{"compound": "Fe3SnGe", "space_group": "#160", "system": "(0001) biaxial strain, ε = -1.5%", "method": "GGA-PBE", "density of states within about 0.2 eV of the Fermi energy [states/eV per atom]": 0.579, "near-EF spin polarization [%]": 11.77, "largest atomic spin magnetic moment [μB]": 2.101, "strain energy [meV per atom]": 6.750, "average in-plane stress (tensile positive) [GPa]": -4.886}
{"compound": "NbCo2Al", "space_group": "#123", "method": "r²SCAN", "density of states within about 0.2 eV of the Fermi energy [states/eV per atom]": 0.672, "mean carrier speed at the Fermi energy [10⁵ m/s]": 4.155}